## monoclinic InGaO<sub>3</sub> [C2/m]
HSE results
remark: or more
smallest HSE06-calculated vertical energy difference between the electron band and the next band near the CB edge: 3 eV